First-principles data

r²SCANh run on Th2NAsO in P2/m finished: computed band gap = 1.4 eV